Calculated properties

| Crystal | Symmetry | Functional | Result |
|---|---|---|---|
| Rb3Ce2ScSe6 | C2/m, #12 | DFT-HSE06 | calculated least direct gap 3.08 eV |
| CsLaCdSe3 | Cmcm, #63 | DFT-HSE06 | calculated least direct gap 3.04 eV; calculated band gap with spin-orbit coupling 2.91 eV; calculated least direct gap with spin-orbit coupling 2.91 eV |